[PBEsol] Be3SeTe3Zn (Pm): m_e* = 0.28 m0
[MS1] BaS3Ti (R-3c) (remark: doubtful): m_e* = 0.31 m0
[HSE06] Cd2HgS5Zn2 (R3m): m_e* = 0.16 m0
[r2SCAN+D3(BJ)] YSc3O8 (Cm): m_e* = 1.57 m0